Computed values

Crystal & Space group & System & Theory & Paramagnet's resistivity at 1500 K by DMFT [μΩ cm] \\
\hline
cubic Mn₂VGa & Fm3̄m & double counting: fixed, bands: r2scan, kelvin: 1500 & r2SCAN+DMFT at 1500 K with a fixed double counting, paramagnetic, with an assumed rate for phonons & 221 \\